{"compound": "NbCoGa2", "space_group": "P4/mmm", "system": "at the lattice parameters of VCoGa2", "method": "OFR2", "magnetization M [μB per atom]": 0.09}
{"compound": "ordered Mg0.4Hg0.2Zn0.4O", "space_group": "R3m", "method": "BEEF-vdW", "V/N [Å³ per atom]": 13.5}
{"compound": "RbSrCO3F", "space_group": "P-6m2", "system": "+1% (10-10) biaxial strain", "method": "MS0", "energy difference ΔE with respect to the unstrained lattice [meV/atom]": 0.672, "mean in-plane normal stress in the tension-positive convention [GPa]": 0.903}
{"compound": "ScZrW4", "space_group": "F-43m", "system": "-0.75% (111) biaxial strain", "method": "LDA", "mean density of states in a window of roughly ±0.2 eV centred on EF [states/eV per atom]": 0.675}
{"compound": "L12 TaCo3", "space_group": "Pm-3m", "method": "HSE12", "lowest zone-center optical phonon frequency (negative if imaginary) [cm-1]": 181.1}
{"compound": "Ag5Sn", "space_group": "R32", "method": "r2SCAN+SOC", "formation energy per atom [eV/atom]": 0.02}
{"compound": "AuInSn2", "space_group": "P4mm", "method": "OFR2", "mean density of states in a window of roughly ±0.2 eV centred on EF [states/eV per atom]": 0.446, "Fermi velocity averaged over the Fermi surface [10⁵ m/s]": 8.994}
{"compound": "HfZr3C4", "space_group": "Pm-3m", "system": "on the lattice of HfNb3C4", "method": "PBEsol", "electron-phonon coupling strength λ": 0.138, "electron mean free path λ (300 K) [nm]": 33.24}
{"compound": "AlBN2", "space_group": "Pm", "method": "r2SCAN+rVV10", "length of lattice vector a [angstrom]": 3.122, "cell length b [angstrom]": 2.782, "c-axis lattice parameter [angstrom]": 4.424, "mass density [g cm⁻³]": 2.904, "average nearest-neighbor distance [angstrom]": 1.529, "conventional unit cell angle β [degrees]": 101.7}
{"compound": "LaIn2Al", "space_group": "P4/mmm", "method": "HSE06", "formation energy per atom [eV/atom]": -0.48}
{"compound": "ZrHf2Ru3", "space_group": "P4/mmm", "system": "at the lattice parameters of ZrTi2Ru3", "method": "HSE12s", "mean density of states in a window of roughly ±0.2 eV centred on EF [states/eV per atom]": 0.195}
{"compound": "ordered Mg0.5Cd0.5SiSb1.5P0.5", "space_group": "P1", "method": "r²SCAN", "formation energy per atom [eV/atom]": -0.12}
{"compound": "Al4N3P", "space_group": "P3m1", "system": "P = 6 GPa", "method": "MACE-MPA-0 (machine-learned potential)", "lowest zone-center optical phonon frequency (negative if imaginary) [cm-1]": 96.94}
{"compound": "HfVInN", "space_group": "P-3m1", "system": "on the lattice of HfTiInN", "method": "r²SCAN", "average nearest-neighbor distance [angstrom]": 2.358, "⟨d⟩ from the V site to its 3 NNs [angstrom]": 2.028}
{"compound": "MgZn2S3", "space_group": "P3m1", "system": "+1% (0001) biaxial strain", "method": "HSE06", "computed smallest valence-to-conduction band gap at the same k-point [eV]": 3.350}
{"compound": "MgTaF6", "space_group": "Fm-3m", "method": "r2SCAN+rVV10", "formation energy per atom [eV/atom]": -3.41}
{"compound": "Mg2SiO4", "space_group": "Fd-3m", "method": "r²SCAN", "length of lattice vector a [angstrom]": 8.052, "mass density [g cm⁻³]": 3.580, "average nearest-neighbor distance [angstrom]": 1.778, "shortest Si–X distance (X in the first shell) [angstrom]": 1.665, "longest Si–X distance (X = first-shell neighbor) [angstrom]": 1.665, "measured": "a = 8.065 Å (γ, spinel type (ringwoodite), single crystal), density = 3.563 g/cm³ (ringwoodite)"}
{"compound": "CaLaTeSe", "space_group": "R3m", "method": "PET-OMat-S (machine-learned potential)", "lowest zone-center optical phonon frequency (negative if imaginary) [cm-1]": 110.0}
{"compound": "MgGa2TiO6", "space_group": "R3", "system": "at the lattice parameters of MgAl2TiO6", "method": "DD-PBE0", "computed E_gap [eV]": 5.95}
{"compound": "ordered In0.25Ga0.75As", "space_group": "Pmm2", "system": "+0.5% (010) biaxial strain", "method": "r²SCAN", "lowest zone-center optical phonon frequency (negative if imaginary) [cm-1]": 59.02}
{"compound": "InGaAl3Sb5", "space_group": "R3m", "method": "AM05", "remark": "doubtful: it includes the strain energy of another functional's geometry", "formation energy per atom [eV/atom]": -0.09}
{"compound": "NaTe", "space_group": "P63/mmc", "method": "PBEsol", "remark": "without LO-TO splitting", "highest optical phonon frequency at Γ [cm-1]": 167}
{"compound": "LaLu3N2Se2F2", "space_group": "Cm", "system": "+1% (010) biaxial strain", "method": "r²SCAN", "lowest zone-center optical phonon frequency (negative if imaginary) [cm-1]": 64.13, "average high-frequency dielectric constant": 5.499, "static refractive index n(0) averaged over directions": 2.345}
{"compound": "Ca2Rh3", "space_group": "Immm", "method": "WC", "magnetization M [μB per atom]": 0.14}
{"compound": "SnSc4Se7", "space_group": "P-3m1", "method": "rVV10", "lowest zone-center optical phonon frequency (negative if imaginary) [cm-1]": 16.32}
{"compound": "ordered CaSe0.5S0.5", "space_group": "R-3m", "method": "PBEsol", "V/N [Å³ per atom]": 23.8}
{"compound": "ordered ZnSiP0.5As1.5", "space_group": "C2", "method": "r2SCAN+D4", "V/N [Å³ per atom]": 20.6}
{"compound": "BaPbTe2", "space_group": "R3m", "method": "PBEsol", "formation energy per atom [eV/atom]": -1.01}
{"compound": "V2WC2", "space_group": "R3m", "method": "HSE06", "mean density of states in a window of roughly ±0.2 eV centred on EF [states/eV per atom]": 0.522}
{"compound": "CaMgAgY", "space_group": "F-43m", "system": "under uniaxial strain of +3.6% in the [110] direction, other dimensions fixed", "method": "r²SCAN", "mean density of states in a window of roughly ±0.2 eV centred on EF [states/eV per atom]": 0.760, "Fermi velocity averaged over the Fermi surface [10⁵ m/s]": 4.563, "energy difference ΔE with respect to the unstrained lattice [meV/atom]": 7.524, "σ_uniaxial (tensile > 0) [GPa]": 2.482}
{"compound": "TiTa3Si2", "space_group": "Fmm2", "system": "+1.5% (001) biaxial strain, out-of-plane dimension fixed", "method": "MS-PBEl", "mean density of states in a window of roughly ±0.2 eV centred on EF [states/eV per atom]": 0.606}
{"compound": "Cd2V2O7", "space_group": "C2/m", "method": "M08-SO", "computed smallest valence-to-conduction band gap at the same k-point [eV]": 7.397}